Computed values

According to PBEsol + Landauer transport, the Al-decorated Σ5 (210)[001] symmetric tilt grain boundary in bcc W (substitutional solute on the W site, 1.11 atoms nm⁻²) (remark: the same calculation in r2SCAN missed its lab check on pure metals' clean boundaries; may not be converged) has a solute contribution to the specific grain boundary resistance of 0.11 fΩ m², a resistance-area product of 1.45 fΩ m², a mean reflection coefficient for electrons of 57.5 % and an area-normalized Landauer conductance of 0.3975 ×10¹⁵ S/m².